r2SCAN with semicore states gives an O atom (bonded to 1 In, 1 Ga and 3 Zn at 1.86 to 2.49 Å) in amorphous InGaZnO_x (In/Ga/Zn molar ratio 2/1/2) (sample 4, generated by quenching, no defect introduced) (remark: such values missed their lab check; a learned potential made the glass; the sign means little, as η is near 1) a quadrupole coupling C_Q of ¹⁷O of -1.68 MHz.